First-principles data

- moly disilicide (space group No. 139), unsupported nanowire of diameter 0.95 nm with its axis along [110], made, 24 atoms per unit cell, composition Mo8Si16: PBEsol on rescaled r2SCAN geometries (remark: not checked against measurements; partly reconstructed from the ideal cut) formation energy per atom relative to the parent bulk crystal at 0 K 0.919 eV/atom, surface excess energy based on nominal area at 0 K 2.63 J m⁻²
- alpha-quartz SiO2 (space group P3221), Ge on Si's site, charge -1, spin 1/2, about C1 symmetry, nucleus: O with 2 Si at 1.60 to 1.63 Å, 3.29 Å from the atom with the most spin: DD-PBE0 on HSE06 geometries (remark: a lower, rearranged state exists) ¹⁷O isotropic hyperfine coupling constant -13.8 MHz, ¹⁷O anisotropic HFCC A_aniso (A∥ = A_iso + 2A_aniso) -1.20 MHz, ¹⁷O NQCC -5.77 MHz, spin density integrated over the atom's Voronoi cell 0.025 electrons
- single Cl_Si defect 5.6 Å beneath the Si-terminated ZrSi2(021) surface, axes c < a < b: BEEF-vdW on rescaled rev-vdW-DF2 geometries (remark: the same calculation in rev-vdW-DF2 missed its lab check on pure metals) E_sub (Cl from HCl(g) − ½H2(g), Si to Si(s)) 2.24 eV
- gaseous Ru(acac)2(CO), name: bis(acetylacetonato)(carbonyl)ruthenium: ωB97X-D3(BJ) ZPE 6.461 eV